Calculated properties

The reaction F* + HfCl4 → Cl* + HfFCl3 on amorphous HfO2 with 6.7 F per nm² (1.19 nm² cell, gas at 10 Pa) was studied in transition-state theory on r2SCAN+rVV10 (remark: this method missed its lab check on sticking probabilities; includes a rearrangement of the surface; one patch of a glass that a learned potential made; the saddle may be that of another motion; the slab has a lower form), where its Arrhenius activation energy of the reaction from the adsorbed state at 250 °C equals 0.82 eV, its log10 A (s⁻¹), reaction from the adsorbed state, 250 °C equals 12.8, its log10[k(250 °C)/s⁻¹] for the adsorbed precursor state reacting equals 4.9 and its log10(r_fwd / s⁻¹) per site at 250 °C, reverse reaction neglected equals 4.0.